First-principles data

interstitial H near the interface of SiO2 on the polar faces of 4H-SiC, 0.3 Å into the amorphous SiO2 from interface 2, the C face, (000-1), of 4H-SiC against SiO2, bonded to 1 C + 1 Si at charge +1, bonded to 1 Si at charge -1
functional: HISS
remark: one site in one model; not converged with the cell's size; its depth differs with its charge; the same calculation in HSE06 missed its lab check
0/-1 trap level above the valence band edge of 4H-SiC: 2.40 eV

interstitial H near the interface of Al2O3 on 4H-SiC(0001), 4.9 Å into the amorphous Al2O3 from interface 1, the Si face, (0001), of 4H-SiC against Al2O3, bonded to 1 O at charge +1, bonded to 2 Al at charge -1
functional: HISS
remark: one site in one model; its depth differs with its charge; the same calculation in HSE06 missed its lab check
+1/-1 trap level above the valence band edge of 4H-SiC: 2.19 eV